RPBE//rev-vdW-DF2 predicts that an acetylacetonate (acac) adlayer on Ni/Si-terminated NiSi(111) (1.54 nm² cell, acac: acetylacetonate) (remark: not checked against measurements) has an E_f/adsorbate (mean) at 0.6 per nm², gas references CH4, H2O and H2 of 5.35 eV, an E_f/adsorbate (mean) at 1.3 per nm², gas references CH4, H2O and H2 of 5.32 eV, an E_f/adsorbate (mean) at 1.9 per nm², gas references CH4, H2O and H2 of 5.41 eV and an E_f/adsorbate (mean) at 2.6 per nm², gas references CH4, H2O and H2 of 5.58 eV. r2SCAN+rVV10//rev-vdW-DF2 predicts that layer of P adatoms on the Si-terminated (112) surface of tetragonal MoSi2 (1.24 nm² surface supercell) (remark: not checked against measurements) has an average formation energy per adsorbate at a coverage of 0.8 nm⁻², relative to gas-phase PH3 and H2 of -1.16 eV, an average formation energy per adsorbate at a coverage of 2.4 nm⁻², relative to gas-phase PH3 and H2 of -1.17 eV and an average formation energy per adsorbate at a coverage of 4.8 nm⁻², relative to gas-phase PH3 and H2 of -0.89 eV. optB88-vdW//rev-vdW-DF2 gives F/Ru(0001) adlayer system with atomic F (1.02 nm² surface supercell) an E_form per adsorbate (mean, 15.7 nm⁻², F2(g) reference) of -2.70 eV and an E_form per adsorbate (mean, 19.6 nm⁻², F2(g) reference) of -2.22 eV. r2SCAN+rVV10//rev-vdW-DF2 gives SiH adsorbed on Pt(111) (1.29 nm² surface supercell) an average formation energy per adsorbate at a coverage of 0.8 nm⁻², relative to gas-phase SiH4 and H2 of -2.57 eV, an average formation energy per adsorbate at a coverage of 2.3 nm⁻², relative to gas-phase SiH4 and H2 of -2.45 eV, an average formation energy per adsorbate at a coverage of 4.7 nm⁻², relative to gas-phase SiH4 and H2 of -2.48 eV and an average formation energy per adsorbate at a coverage of 5.4 nm⁻², relative to gas-phase SiH4 and H2 of -2.40 eV. rev-vdW-DF2 predicts that an atomic carbon overlayer on the Si/Ti-terminated (131) surface of C54-phase TiSi2 (a < b < c setting) (1.11 nm² surface supercell) (remark: not checked against measurements; the surface itself rearranges; lies above a mixture of thinner and denser layers in rev-vdW-DF2) has an average formation energy per adsorbate at a coverage of 3.6 nm⁻², relative to gas-phase CH4 and H2 of 1.90 eV. r2SCAN+rVV10//rev-vdW-DF2 predicts that Al/Ir(100) adlayer system with atomic Al (1.19 nm² surface supercell) (remark: not checked against measurements) has an integral formation energy per adsorbate at 11.8 nm⁻², Al(s) reference of -1.68 eV and an integral formation energy per adsorbate at 13.4 nm⁻², Al(s) reference of -1.52 eV. r2SCAN+rVV10//rev-vdW-DF2 predicts that an adlayer of SiF on Co/Si-terminated CoSi(100) (1.17 nm² cell) (remark: not checked against measurements; the slab's lower magnetic state isn't used) has an E_f/adsorbate (mean) at 11.9 per nm², gas references HF, SiH4 and H2 of -1.70 eV, an E_f/adsorbate (mean) at 12.8 per nm², gas references HF, SiH4 and H2 of -1.59 eV and an E_f/adsorbate (mean) at 15.4 per nm², gas references HF, SiH4 and H2 of -1.33 eV. RPBE//rev-vdW-DF2 predicts that an adlayer of N(CH3)2 on Al-terminated γ-TiAl(110) (1.37 nm² cell) (remark: not checked against measurements) has an E_f/adsorbate (mean) at 5.1 per nm², gas references CH4, NH3 and H2 of 2.52 eV and an E_f/adsorbate (mean) at 5.8 per nm², gas references CH4, NH3 and H2 of 2.79 eV. RPBE//rev-vdW-DF2 gives the atomic I(ads) layer on ZrSi2(021) (Si-term., c < a < b) (0.92 nm² surface supercell) (remark: not checked against measurements) an E_form per adsorbate (mean, 1.1 nm⁻², I2(g) reference) of -1.42 eV, an E_form per adsorbate (mean, 2.2 nm⁻², I2(g) reference) of -1.37 eV, an E_form per adsorbate (mean, 3.3 nm⁻², I2(g) reference) of -1.22 eV, an E_form per adsorbate (mean, 4.4 nm⁻², I2(g) reference) of -1.12 eV, an E_form per adsorbate (mean, 5.5 nm⁻², I2(g) reference) of -1.04 eV and an E_form per adsorbate (mean, 6.6 nm⁻², I2(g) reference) of -0.92 eV. RPBE//rev-vdW-DF2 predicts that an adlayer of atomic Si on Si-terminated PtSi(011) (axes b < a < c) (1.58 nm² cell) (remark: not checked against measurements; the surface itself rearranges; lies above a mixture of thinner and denser layers in rev-vdW-DF2) has an average formation energy per adsorbate at a coverage of 7.6 nm⁻², relative to gas-phase SiH4 and H2 of 0.13 eV. RPBE//rev-vdW-DF2 gives Si-terminated HfSi(210) (lattice parameters b < c < a) covered with atomic hydrogen (1.07 nm² surface supercell) (remark: not checked against measurements; the surface itself rearranges; at best metastable in rev-vdW-DF2) an E_form per adsorbate (mean, 23.4 nm⁻², H2(g) reference) of 0.12 eV. RPBE//rev-vdW-DF2 predicts that cobalt adlayer on CoSi2(110) with mixed Co/Si termination (1.21 nm² surface supercell) (remark: not checked against measurements; the surface itself rearranges; lies above a mixture of thinner and denser layers in rev-vdW-DF2; may be far too high, as forms that rebuild the surface were set aside) has an integral formation energy per adsorbate at 19.8 nm⁻², Co(s) reference of 0.16 eV. r2SCAN+rVV10//rev-vdW-DF2 gives Ta/TaSi2(10-12) adlayer system with atomic Ta on the Si termination (1.53 nm² surface supercell) (remark: not checked against measurements) an integral formation energy per adsorbate at 0.7 nm⁻², Ta(s) reference of 0.87 eV. rev-vdW-DF2 predicts that an adlayer of atomic Ta on N-terminated ε-TaN(10-11) (1.12 nm² cell) (remark: not checked against measurements; lies above a mixture of thinner and denser layers in rev-vdW-DF2) has an integral formation energy per adsorbate at 3.6 nm⁻², Ta(s) reference of 0.94 eV, an integral formation energy per adsorbate at 5.4 nm⁻², Ta(s) reference of 0.86 eV, an integral formation energy per adsorbate at 7.1 nm⁻², Ta(s) reference of 0.78 eV, an integral formation energy per adsorbate at 8.9 nm⁻², Ta(s) reference of 0.69 eV, an integral formation energy per adsorbate at 10.7 nm⁻², Ta(s) reference of 0.60 eV and an integral formation energy per adsorbate at 12.5 nm⁻², Ta(s) reference of 0.54 eV. RPBE//rev-vdW-DF2 gives an adlayer of MoCp on Mo(110) (1.12 nm² surface supercell) (remark: not checked against measurements; lies above a mixture of thinner and denser layers in rev-vdW-DF2) an average formation energy per adsorbate at a coverage of 1.8 nm⁻², relative to bulk Mo and gas-phase CH4 and H2 of 5.96 eV. RPBE//rev-vdW-DF2 predicts that an adlayer of atomic Sc on Sc/Si-terminated ScSi(010) (axes c < a < b) (1.16 nm² cell) (remark: not checked against measurements; lies above a mixture of thinner and denser layers in rev-vdW-DF2) has an integral formation energy per adsorbate at 3.4 nm⁻², Sc(s) reference of 0.66 eV and an integral formation energy per adsorbate at 8.6 nm⁻², Sc(s) reference of 0.25 eV.